Simulation summary

Within r2SCAN+rVV10 with HSE06 band edges, the tetragonal BaTiO3(110)/cubic ZnSe(110) interface is found to have a valence band discontinuity ΔEv (positive if higher in the film) of -2.60 eV and a conduction band discontinuity ΔEc (positive if higher in the film) of -1.65 eV. Within r2SCAN+rVV10, C2/m Ga2O3(100) on P63mc InN(11-20) is found to have an interfacial work of separation of 0.894 J/m2, a closest atomic contact across the interface of 2.05 Å and a dipole-induced potential shift at the interface of 0.335 eV. Within r2SCAN+rVV10 with HSE06 band edges, the orthorhombic CaSnO3(001)/rhombohedral BaTiO3(11-20) interface is found to have a valence band discontinuity ΔEv (positive if higher in the film) of -0.132 eV and a conduction band discontinuity ΔEc (positive if higher in the film) of 0.409 eV. Within r2SCAN+rVV10, the hexagonal TaB2(0001)/rhombohedral CdCl2(0001) interface, coincidence cell 2 (remark: this method failed a lab check: work of separation) is found to have an interfacial work of separation of 0.278 J/m2.